RPBE//r2SCAN+rVV10 run on β-Si3N4(0001) with 6.0 NH2 and 6.0 NH per nm², etch step (*N)SnF3 + HF(g) + H2O(g) → *NH + H2O(g) + SnF4(g) (HF breaking the last Sn-N back bond, with H2O as the proton's relay; once the site has reacted with 2 HF; Sn in place of the reacting Si atom; the site also has a dative bond to *NH; the site also has a dative bond to *NH2), 1.50 nm² cell (remark: not checked against measurements) finished: co-adsorption energy of both molecules before reaction (negative if bound) = -0.73 eV, reaction energy (from the separated reactants to the separated products) = -0.25 eV, reaction energy (from the separated reactants to the separated products, at the best site found) = -0.32 eV, reaction energy (from the separated reactants to the adsorbed products, before desorption) = -1.39 eV, desorption energy of both gaseous products = 1.13 eV
ωB97M-V//r2SCAN+rVV10 with a CCSD(T) cluster correction run on Si(111) with one H on each top Si atom, etch step (*Si)3SiH + H2O(g) + H2O(g) → (*Si)3Si(OH) + H2(g) + H2O(g) (H2O replacing H, with a second H2O as the proton's relay), 1.15 nm² cell (remark: not checked against measurements) finished: co-adsorption energy of both molecules before reaction (negative if bound) = -0.46 eV, reaction energy (from the separated reactants to the separated products) = -0.53 eV, reaction energy (from the separated reactants to the adsorbed products, before desorption) = -0.85 eV, desorption energy of both gaseous products = 0.32 eV
ωB97M-V//r2SCAN+rVV10 run on hydroxylated α-cristobalite SiO2(101) with 4.9 single silanols per nm², reaction O-SiCl3* + H2O + H2O → O-SiCl2(OH)* + HCl + H2O (co-reactant's ligand exchange; following O-H* + SiCl4 → O-SiCl3* + HCl; the grafted Si is bonded to one O of the surface), 1.63 nm² cell (remark: not checked against measurements) finished: co-adsorption energy of both molecules before reaction (negative if bound) = -1.37 eV, reaction energy (from the separated reactants to the separated products) = -0.12 eV, reaction energy (from the separated reactants to the separated products, at the best site found) = -0.46 eV, reaction energy (from the separated reactants to the adsorbed products, before desorption) = -0.98 eV, desorption energy of both gaseous products = 0.87 eV
HSE06-D3(BJ)//r2SCAN+rVV10 run on AlN(0001) with 3 OH + 1 H2O per four top-layer Al atoms, one on each, etch step *Al + *OH + HF(g) + HF(g) → *Al-F + HF(g) + H2O(g) (HF turning OH into H2O, with a second HF as the proton's relay), 1.00 nm² cell (remark: not checked against measurements; other bonds change too; the polar slab has an unscreened field; the surface is metastable, as it has a lower form) finished: co-adsorption energy of both molecules before reaction (negative if bound) = -1.56 eV, reaction energy (from the separated reactants to the separated products) = -0.37 eV, reaction energy (from the separated reactants to the adsorbed products, before desorption) = -1.52 eV, desorption energy of both gaseous products = 1.15 eV
HSE06-D3(BJ)//r2SCAN+rVV10 with a ωB97M-V cluster correction run on Ge(110), with one H on each top Ge atom, etch step (*Ge)(*GeH)2GeH + H2O(g) + H2O(g) → (*GeH)2GeH(OH) + *GeH + H2O(g) (H2O breaking the Ge-Ge back bond, with a second H2O as the proton's relay), 1.36 nm² cell (remark: not checked against measurements) finished: co-adsorption energy of both molecules before reaction (negative if bound) = -0.49 eV, reaction energy (from the separated reactants to the separated products) = 0.62 eV, reaction energy (from the separated reactants to the adsorbed products, before desorption) = 0.53 eV, desorption energy of the gaseous product = 0.08 eV
HSE06-D3(BJ)//r2SCAN+rVV10 with a ωB97M-V cluster correction run on Si0.5Ge0.5(100), with OH on each dimer's Si and H on its Ge, on alternate sides of the row, etch step (*Ge)(*GeH)(*Si)Si(OH) + HF(g) + H2O(g) → (*Ge)(*GeH)SiF(OH) + *SiH + H2O(g) (HF breaking the Si-Si back bond, with H2O as the proton's relay), at the Si that starts bonded to O at 1.66, Si at 2.36, Ge at 2.40 and Ge at 2.47 Å, whose 2.36 Å bond breaks, 1.22 nm² cell (remark: not checked against measurements; one random arrangement of the alloy) finished: co-adsorption energy of both molecules before reaction (negative if bound) = -1.18 eV
RPBE//r2SCAN+rVV10 run on hydroxylated monoclinic HfO2(-111) with 2.3×10¹⁴ terminal and 2.3×10¹⁴ bridging OH/cm², etch step *Hf + *OH + HCl(g) + H2O(g) → *Hf-Cl + H2O(g) + H2O(g) (HCl turning OH into H2O, with H2O as the proton's relay), 1.31 nm² cell (remark: not checked against measurements) finished: co-adsorption energy of both molecules before reaction (negative if bound) = -0.29 eV, reaction energy (from the separated reactants to the separated products) = -0.20 eV, reaction energy (from the separated reactants to the separated products, at the best site found) = -0.40 eV, reaction energy (from the separated reactants to the adsorbed products, before desorption) = -1.47 eV
HSE06-D3(BJ)//r2SCAN+rVV10 with a ωB97M-V cluster correction run on 4H-SiC(0001) slab with one OH adsorbed on each top-layer Si atom, etch step (*C)3Si(OH) + HF(g) + H2O(g) → (*C)3SiF + H2O(g) + H2O(g) (HF replacing OH, with H2O as the proton's relay), 0.98 nm² cell (remark: not checked against measurements; on the hexagonally stacked one of this polytype's two terraces) finished: co-adsorption energy of both molecules before reaction (negative if bound) = -0.92 eV, reaction energy (from the separated reactants to the separated products) = -0.12 eV, reaction energy (from the separated reactants to the adsorbed products, before desorption) = -1.14 eV, desorption energy of both gaseous products = 1.01 eV
r2SCAN+rVV10 run on chlorinated α-Al2O3(0001) (terminal Cl: 5.1 nm⁻², bridging OH: 5.1 nm⁻²), etch step *AlCl + *OH + HF(g) + HF(g) → *AlCl-F + HF(g) + H2O(g) (HF turning OH into H2O, with a second HF as the proton's relay), 1.37 nm² cell (remark: not checked against measurements) finished: co-adsorption energy of both molecules before reaction (negative if bound) = -1.02 eV, reaction energy (from the separated reactants to the separated products) = -0.11 eV